Hg2Rb3F7 [I4/mmm]
functional: r²SCAN
energy offset between the first and second valence bands: 0.00 eV

Na6Mg2(CO3)4(SO4) [Fd-3]
functional: r²SCAN
modulus of rigidity (G): 38.1 GPa
Young's modulus of elasticity: 95.3 GPa
Poisson ratio (ν): 0.25
mass per unit volume: 2.62 g/cm3
B: 63.4 GPa
universal elastic anisotropy index: 0.02
lab value: density 2.588 g/cm³ (tychite)

CoLa2Ge2 [C2/m]
functional: r²SCAN
ΔEf: -0.7 eV per atom

HgPoCl [C2/m]
functional: r²SCAN+rVV10
distance between the nearest mercury and chlorine atoms: 2.57 angstrom
distance between the nearest mercury and polonium atoms: 2.84 angstrom

BaMgPdAg [R3m]
functional: r²SCAN
mean atoms-in-molecules (AIM) basin volume for Ba: 30.8 Å3
mean atoms-in-molecules (AIM) basin volume for Mg: 9.3 Å3
mean atoms-in-molecules (AIM) basin volume for Pd: 34.6 Å3
mean atoms-in-molecules (AIM) basin volume for Ag: 32.3 Å3

TlPaB2O6 [C2/c]
functional: r²SCAN
volume: 15 Å^3/atom

Cr2ZrCP [Cmcm]
functional: r²SCAN
optical reflectivity R at 450 nm: 50 %
optical reflectivity R at 550 nm: 53 %
optical reflectivity R at 633 nm: 55 %
optical reflectivity R at 650 nm: 55 %

Mn6LaAs4 [P-6m2]
functional: r²SCAN
d ln M/d ln V: 0.60
B: 71.8 GPa

YBaNaBr6 [P-31c]
functional: r²SCAN+rVV10
zz component of the Na electric-field-gradient tensor in its principal axis system: 0.043 ×10²¹ V/m²
asymmetry parameter η of the Na EFG tensor: 0.00
Na quadrupolar coupling constant CQ (absolute value): 0.108 MHz
Na NQR frequency ν_NQR (highest line): 0.054 MHz
zz component of the Ba electric-field-gradient tensor in its principal axis system: 0.69 ×10²¹ V/m²
asymmetry parameter η of the Ba EFG tensor: 0.00

RhNiAs6 [C2/m]
functional: r²SCAN
stiffness coefficient c44: 64.2 GPa
stiffness coefficient c55: 75.7 GPa
stiffness coefficient c66: 59.3 GPa
stiffness coefficient c15: -8.1 GPa
stiffness coefficient c25: 1.2 GPa
stiffness coefficient c35: 6.6 GPa

CuMgF5 [C2/c]
functional: r²SCAN shifted to the HSE06 gap
n(589 nm) for E ⊥ bc: 1.61
RI at 589 nm (7° from the c axis): 1.74
RI at 589 nm (vibration direction 7° from b): 1.75

C7H7NS4W [P-1]
functional: r²SCAN+rVV10
zz component of the N electric-field-gradient tensor in its principal axis system: -4.21 ×10²¹ V/m²
asymmetry parameter η of the N EFG tensor: 0.27
N quadrupolar coupling constant CQ (absolute value): 2.08 MHz
N NQR frequency ν_NQR (highest line): 1.70 MHz
zz component of the W electric-field-gradient tensor in its principal axis system: 18.3 ×10²¹ V/m²
asymmetry parameter η of the W EFG tensor: 0.57